First-principles data

[r2SCAN+rVV10] Co(0001) (clean surface), W atom (in F4W; bonded to 4 F, and to Co of the surface) of the adsorbed product of the step WF5* → WF4* + F* (earlier: WF6 dissociates at its bond to F), adsorbed at a surface density of 1.19 × 10¹⁴ per cm² (remark: the product may have lower forms): W-F bond length (min) = 1.85 Å, maximum bond distance r_max(W–F) = 1.91 Å, adsorbate–surface W–Co bond length = 2.21 Å, height h above the top non-H atom of the adsorbate-free slab = 2.2 Å